## Mo(110) (bare) versus SiOCH, represented by methylated amorphous SiO₂ with 2.8 Si–CH₃ and 1.4 OH per nm², initial uptake of MoCl5 after the inhibitor (dimethylamino)trimethylsilane (100 Pa; a full layer wherever it stays), precursor gas at 10 Pa
transition-state theory on optB88-vdW//r²SCAN+rVV10 (no better than guessing on published processes) results
remark: r2SCAN+rVV10 missed its lab check on sticking probabilities; first steps on ideal surfaces, not a film's selectivity; one patch of a glass that a learned potential made; the slab may have a lower form; this approach missed its lab check on selectivity; uptake on Mo(110) may be too high
log10 of the relative uptake rate on Mo(110) versus SiOCH at 250 °C: 16.3
log10 of the relative uptake rate on Mo(110) versus SiOCH at 400 °C: 13.8
log10 of the relative uptake rate on Mo(110) versus SiOCH at 550 °C: 12.1